Calculations on Fe7Zr6 (R-3m) with PBEsol yield a C13 of 101.9 GPa, a C33 of 223.6 GPa, a C44 of 44.95 GPa, a highest spin moment of any atom of 1.543 Bohr magnetons, a νH of 0.339 and an aggregate compressional wave velocity VP of 5.085 km/s.
With EAM (force field), we obtain for FeNi5 (P4/mmm) a mean atomic volume of 11.0 Å³/atom.
Calculations on the (110) facet of Al4Ir2NiRu (P4mm) (8.4 Å film) with HSE06 yield a work function of 4.90 eV.
With PBEsol, we obtain for Ni3Ag5 (Cmmm) a net magnetic moment μ of 0.08 Bohr magnetons per atom.
Calculations on O6RhRuSr2 (R-3) with r2SCAN+D3(BJ)-ATM yield a theoretical HOMO-LUMO energy gap ΔEHL of 0.170 eV.
Calculations on the (001) surface of PdAu2In6 (Immm) (13.7 Å film) with SG4 yield a work function of 4.19 eV.
Calculations on neutral antisite Y on the Pd sublattice (site 3 of 4) in Nb2Pd9Y (I4/mmm) (24-atom cell) with HSE06 yield an electronic density of states near the Fermi level (within about 0.4 eV) of 0.364 states/eV per atom.
Calculations on a Sr substitutional on Ba (site 2 of 2) in Ba3BiHf2O9 (P-3) (1 in 9) with r2SCAN yield a ΔE_sub of 0.35 eV.
With HSE06, we obtain for the (010) surface of NaCoNi2O6 (C2/m) (12.5 Å film) an ionization potential of 6.96 eV.
With r2SCAN+D3(BJ)-ATM, we obtain for the (110) facet of N2ScY (I41/amd) (13.3 Å film) an ionization potential of 3.17 eV.
Calculations on a neutral O self-interstitial in Ge2LaO7Sc (C2) (33-atom cell, from the pure elements) with MS0 (remark: doubtful: it includes the strain energy of another functional's geometry) yield an E_form of 1.15 eV.
Calculations on the (11-20) surface of CaHgO2 (P63/mmc) (3.6 Å film) with MACE-MPA-0 (machine-learned potential) (remark: doubtful) yield a surface energy of 0.43 J/m2.